{"compound": "bare Si(100) slab with p(2×2) dimer buckling", "system": "reacted Si(OEt)4 (split into C6H15O3Si (on Si) and C2H5O (on Si)), adsorbate coverage of 0.85 per nm²", "method": "r2SCAN on r2SCAN+rVV10 geometries", "remark": "other products may be lower", "adsorbate-induced vacuum level shift relative to the adsorbate-free surface [eV]": -1.52}
{"compound": "bare (001)-oriented monoclinic WO3 surface", "system": "ordered monolayer of the sulfonic acid C18H38O3S (R-SO3H → RSO3* + H*, R = octadecyl, H* on a surface anion), coverage 1.84 molecules nm⁻², 1 per surface cell", "method": "rev-vdW-DF2", "remark": "not checked against measurements; protons moved, so the layer isn't quite the equation's product", "monolayer formation energy per molecule from the uncoated substrate and the vapor (negative values favorable) [eV]": -2.57, "areal reaction energy ΔE/A (uncoated surface and gas as reference, ΔE < 0 favorable) [eV/nm²]": -4.7}
{"compound": "zinc-blende AlAs", "space_group": "F-43m", "system": "interstitial Ni, neutral, 1e20 defects/cm³", "method": "HSE06 (partly with r2SCAN force constants) + T-matrix and Boltzmann transport", "remark": "the same calculation in r2SCAN missed its lab check; rough, as an atom is too loosely held to be harmonic", "defect contribution to the mean phonon scattering rate at 0.5 THz [ns⁻¹]": 0.016, "defect contribution to the mean phonon scattering rate at 1 THz [ns⁻¹]": 0.38, "defect contribution to the mean phonon scattering rate at 1.5 THz [ns⁻¹]": 4.6, "defect contribution to the mean phonon scattering rate at 2 THz [ns⁻¹]": 28, "defect contribution to the mean phonon scattering rate at 3 THz [ns⁻¹]": 69, "defect contribution to the mean phonon scattering rate at 4 THz [ns⁻¹]": 73}
{"compound": "trigonal Ta2C", "space_group": "P-3m1", "system": "Ru_i defect", "method": "r²SCAN", "Bader charge on Ru [e]": -1.82, "magnetic moment on the Ru atom [μ_B]": 0.0, "relaxation volume [Å3]": 21.2, "shortest Ru-Ta interatomic distance [Å]": 2.40, "shortest Ru-C interatomic distance [Å]": 2.50}
{"compound": "gaseous Rh(CNMe)⁺", "system": "triplet, cation of: (methyl isocyanide)rhodium", "method": "ωB97X-D3(BJ)", "ZPE correction [eV]": 1.298, "lowest harmonic frequency [cm-1]": 146, "harmonic wavenumber of the highest-frequency mode [cm-1]": 3197}
{"compound": "gas-phase reaction Y(guan)3 → Y(guan)2 + guan", "system": "guan: N,N'-diisopropyl-2-dimethylamidoguanidinato", "method": "PBE0-D3(BJ)", "Y-N internuclear distance to the outgoing ligand in the undissociated reactant [Å]": 2.367, "summed Wiberg-Mayer bond order to the departing ligand": 0.86, "Bader charge of the leaving ligand in the reactant [e]": -0.74, "electronic dissociation energy with fragments kept at their geometries in the reactant [kJ mol⁻¹]": 560}
{"compound": "amorphous In-Zn oxide (In:Zn = 1:1)", "system": "O atom (neighbours In at 1.97 Å (which has 5 O), In at 2.08 Å (6 O), In at 2.12 Å (6 O); 3.8 Å from the defect) at an O vacancy (charge +2; the missing O was bonded to 3 In and 1 Zn; nearest metals In at 2.1 Å, Zn at 2.5 Å, In at 2.6 Å, In at 2.6 Å and In at 3.5 Å), 1 eV broadening, energy scale calibrated to ZnO's measured peak", "method": "r2SCAN with a full core hole", "remark": "such values missed their lab check; a learned potential made the glass; includes a lasting rearrangement of the glass", "E_onset (O K-edge, σ = 0.25 Mb) [eV]": 531.10, "centre of gravity of the oxygen K-edge X-ray absorption spectrum over 528–548 eV [eV]": 538.55, "location of the 1st of 3 maxima in the O K-edge absorption cross-section [eV]": 533.3, "O K-edge NEXAFS peak energy (2nd peak out of 3) [eV]": 538.3, "E_peak (O K-edge absorption, peak 3 of 3) [eV]": 544.2}
{"compound": "loss of one O atom from adsorbed O3 to the Rh(111) surface, leaving O2* and O*", "method": "harmonic transition-state theory on rev-vdW-DF2", "remark": "this method missed its lab check on barriers; it probably has a faster way to split; no saddle, as the path falls straight to the products; a reactant or product has no intact minimum", "lg(k_rev/s⁻¹) at 300 °C, site-normalised, unit coverages": -8.4}
{"compound": "low-density a-InGaZnO4 (ρ = 4.75 g/cm³)", "system": "O atom (neighbours Zn at 1.85 Å (which has 3 O), Zn at 1.91 Å (4 O), In at 2.17 Å (5 O); 2.7 Å from the defect) with the most spin in its sphere at interstitial H (charge 0; as H on metal; nearest metals Zn at 1.7 Å, Ga at 2.0 Å, Zn at 3.3 Å, Zn at 3.7 Å and In at 3.7 Å)", "method": "r²SCAN", "remark": "a learned potential made the glass; the structure isn't a minimum in HSE06; this form is never the stable one in HSE06", "l = 0 component of the spin population in the atom's PAW augmentation sphere [electrons]": 0.005, "p-orbital spin population in the atom's PAW sphere [electrons]": 0.221}
{"compound": "slab model of the orthorhombic Pca21 HfO2 (010) surface (free-standing, 6 cation layers)", "system": "polar along c, each face carrying 2 × 2 F in place of 2 O per 26 Å²", "method": "one-shot HSE06 on r2SCAN+rVV10 orbitals and geometries", "remark": "not checked against measurements; the k-mesh can miss a band edge", "electron affinity from the bulk CBM, averaged over both surfaces [eV]": 2.16}
{"compound": "AlMe2Cl adsorbed on chlorinated α-Al2O3(0001), with 5.1 terminal Cl and 5.1 bridging OH per nm²", "system": "molecular adsorbate, areal density 0.73 nm⁻²", "method": "r2SCAN+rVV10", "Bader net charge on the adsorbed molecule or its fragments [e]": 0.05, "adsorption-induced change in vacuum level, ΔE_vac [eV]": -0.56}
{"compound": "gas-phase dissociative ionization e⁻ + MeSH → CH2SH⁺ + H + 2 e⁻", "system": "parent molecule: methanethiol", "method": "PBE0-D3(BJ)//ωB97X-D3(BJ)", "remark": "not checked against measurements", "thermodynamic threshold (T = 0 K) [eV]": 11.55}
{"compound": "COOH on the Si-terminated (110) surface of Mo5Si3", "method": "rev-vdW-DF2", "net adsorbate charge (Bader partitioning of the electron density) [e]": -0.58, "adsorption-induced work function change at a coverage of one adsorbate per 1.01 nm² [eV]": -0.40, "highest adsorbate normal-mode frequency (harmonic approximation) [cm-1]": 3477}
{"compound": "bare TiN(100)", "system": "reaction [C4H9S]* + W(CO)6 → [C4H9S]W(CO)5* + CO at a full inhibitor layer of butanethiol (bound by BuSH → C4H9S* + ½ H2; 5.6 per nm²), less one molecule per cell,, 1.78 nm² cell", "method": "r2SCAN+rVV10", "remark": "not checked against measurements; other bonds change too; the reference layer relaxed to a lower form; the separated products may be too high", "reaction energy including product desorption, relative to the separated reactants [eV]": 1.73}
{"compound": "isolated Rb⁰–Tc⁰ atom pair", "system": "lowest electronic state found, classical scattering, repulsive part of the potential, vs. center-of-mass energy", "method": "scalar-relativistic MP2", "remark": "not checked against measurements; less sure, as one determinant describes the pair poorly", "diffusion cross-section Q⁽¹⁾ at E = 100 eV [Å²]": 4.74, "diffusion cross-section Q⁽¹⁾ at E = 300 eV [Å²]": 3.04, "diffusion cross-section Q⁽¹⁾ at E = 1000 eV [Å²]": 1.66, "diffusion cross-section Q⁽¹⁾ at E = 3000 eV [Å²]": 0.862}
{"compound": "amorphous Si3N4 with 4.3 NH2/nm² and 4.3 NH/nm² vs amorphous SiO2 with 4.1 OH/nm²", "system": "initial uptake of bis(cyclopentadienyl)dimethylhafnium with no inhibitor, precursor partial pressure 10 Pa", "method": "transition-state theory on HSE06-D3(BJ)//r2SCAN+rVV10 (no better than guessing on published processes)", "remark": "r2SCAN+rVV10 missed its lab check on sticking probabilities; first steps on ideal surfaces, not a film's selectivity; one patch of a glass that a learned potential made; the slab has a lower form; this approach missed its lab check on selectivity", "log10 of the uptake rate ratio of Si3N4 to SiO2 at 150 °C": -6.6, "log10 of the uptake rate ratio of Si3N4 to SiO2 at 250 °C": -6.7, "log10 of the uptake rate ratio of Si3N4 to SiO2 at 350 °C": -6.6}
{"compound": "SiCH2CHCH2* on Si-terminated IrSi(011) (setting with b < a < c)", "method": "RPBE//rev-vdW-DF2", "remark": "the same calculation in rev-vdW-DF2 missed its lab check", "ΔEf (vs. CH4(g), SiH4(g), H2(g)) [eV]": 2.21}
{"compound": "Y–Ti co-doped polar o-phase HfO2 (Pca2_1) with Y on 12.5% and Ti on 6.25% of cation sites, compensated by vacancies on 3.12% of O sites", "system": "no applied stress, random alloy modelled by one Hf26Y4Ti2O62 SQS, single-domain, axis convention: 1 the longest axis, 3 parallel to P on the fluorite-referenced branch", "method": "DFT-LDA", "remark": "not checked against measurements; the polar phase is strongly distorted", "elastic constant C44 [GPa]": 77, "elastic constant C55 [GPa]": 72, "elastic constant C66 [GPa]": 93}
{"compound": "oxygen interstitial (O_i) in amorphous In-Ga oxide with In:Ga = 1:1", "system": "at a site where it rests at charge 0 as a peroxide ion, with O bonded to Ga at 1.95 Å, and O bonded to Ga at 1.92 Å, Ga at 1.96 Å", "method": "HISS", "remark": "a learned potential made the glass; not checked against measurements, and a related check on crystals missed; a single hole may be bound too weakly; one site in one model", "defect correlation energy U_eff [eV]": -0.14}
{"compound": "amorphous In-Ga oxide (In:Ga = 3:1)", "system": "O atom (bonded to 4 In; 3.23 Å from the defect) at an O vacancy holding one H (charge +1; as H on metal; the missing O was bonded to 3 In and 1 Ga; nearest metals In at 2.0 Å, In at 2.2 Å, In at 2.3 Å, Ga at 2.9 Å and In at 3.7 Å)", "method": "LAK on r2SCAN geometries", "remark": "such values missed their lab check; a learned potential made the glass; the sign means little, as η is near 1", "¹⁷O QCC (C_Q) [MHz]": 1.65}
{"compound": "the gas-phase reaction Mo(OiPr)6 + H2O → Mo(OH)(OiPr)5 + iPrOH", "method": "transition-state theory on r2SCAN-D4//PBE0-D3(BJ)", "remark": "not checked against measurements; the barrier from the reactants' complex may be much higher", "log10 of the rate per molecule in s⁻¹ at a co-reactant partial pressure of 100 Pa and 200 °C": -6.1, "log10 of the rate per molecule in s⁻¹ at a co-reactant partial pressure of 100 Pa and 300 °C": -4.9, "log10 of the rate per molecule in s⁻¹ at a co-reactant partial pressure of 100 Pa and 400 °C": -4.0}
{"compound": "gas-phase dissociation CNMe → CH2NC + H", "system": "parent molecule: methyl isocyanide", "method": "ωB97M-V//ωB97X-D3(BJ)", "remark": "not checked against measurements", "bond dissociation energy (BDE) at 0 K [eV]": 4.04}
{"compound": "a-Si3N4 surface bearing 4.3 NH2 groups and 4.3 NH groups per nm²", "system": "reaction C5H7O2* + H2O → Hacac + OH* at a full inhibitor layer of acetylacetone (enol) (bound by Hacac + NH2* → C5H7O2* + NH3; 3.4 per nm²), 1.16 nm² surface unit cell, gas-phase pressure of 10 Pa", "method": "transition-state theory on r2SCAN+rVV10", "remark": "this method missed its lab check on layers' densities and losses; a higher saddle may lie on the way; its edge-sharing tetrahedra may be unusually reactive; one patch of a glass that a learned potential made; the slab has a lower form", "Arrhenius Ea of the reaction from the adsorbed state at 250 °C [eV]": 0.80, "log10(ν / s⁻¹) of the reaction out of the adsorbed state at 250 °C": 10.8, "log10[k(250 °C)/s⁻¹] for the adsorbed precursor state reacting": 3.1, "log10 of the backward rate constant (s⁻¹) at 250 °C": -1.8, "log10 of the reactive sticking coefficient at 250 °C": -9.4}
{"compound": "GaAs", "system": "Ga_As defect, charge +1, spin 3/2, about Td symmetry, nucleus: Ga with 4 As at 2.45 to 2.46 Å, 4.72 Å from the atom with the most spin, mean of 12 alike", "method": "DD-PBE0 on HSE06 geometries", "remark": "the ground state is unsure; the isotropic part lacks core polarization", "Fermi contact term for ⁶⁹Ga [MHz]": -3.64, "⁶⁹Ga anisotropic hyperfine parameter b (A∥ = a + 2b) [MHz]": -0.14}